Sr2BaCd3Pb2Te8 (space group #12) was studied in r²SCAN+rVV10 (remark: doubtful: it includes the strain energy of another functional's geometry), where its enthalpy of formation equals -0.97 eV/atom.
the CdSn5Se6(010) surface (space group #12) (12.5 Å film) was studied in r²SCAN, where its calculated smallest direct gap equals 1.053 eV.
P substituting for O in Y4In2O (space group P21/m) (1 in 4) was studied in r²SCAN, where its cell parameter a equals 6.343 Å, its b equals 6.861 Å, its unit-cell edge length c equals 9.314 Å, its mean dopant–neighbour distance over the 4 closest atoms equals 2.694 Å and its ΔV_atom/V_atom equals 1.241 %.
Within HISS, V2AgO6 (space group #2) is found to have a calculated band-gap energy of 2.76 eV.
Within HSE06, phosphorus replacing silicon (P_Si) (site 2 of 4) in Ge3Si2 (space group #44) (1 in 20) (remark: doubtful: the k-mesh, or the interpolation on it, may be too coarse) is found to have a calculated largest gap near EF of 0.867 eV. When Si0.4Ge0.6 (alloy, amorphous) is measured, the optical gap is 1.41 eV (film, hydrogenated alloy).
Within HSEsol, a neutral platinum-on-rhodium antisite (Pt_Rh) in V2RhPt (space group #65) (32-atom cell) is found to have a DOS near EF (about ±0.4 eV) of 0.626 states/eV per atom.
Within PBEsol, HfMoO5 (space group #6) (remark: doubtful) is found to have an orientationally averaged effective hole mass (harmonic average) of 2.689 m_e.
Within PBEsol, ScAgS2 (space group #156) is found to have a bulk modulus B of 80 GPa.
TlCdSbBr6 (space group #149) was studied in HSE06, where its mean atomic volume equals 37.3 Å3/atom.
Within r²SCAN+SOC, Cd substituting for Ga (site 2 of 2) in Ga4Al3Sb7 (space group R3) (1 in 8) (remark: doubtful: it includes the strain energy of another functional's geometry) is found to have a substitutional energy of 0.72 eV.
Within r²SCAN+rVV10, iron replacing boron (Fe_B) in cubic boron arsenide (space group #216) (1 in 27) is found to have a total spin moment per cell of 1 μB and a largest single-site spin moment (m_max) of 1.316 μB.
the Mg2Pd(100) surface (space group #140) (6.3 Å film) was studied in mBEEF, where its work function φ equals 3.46 eV.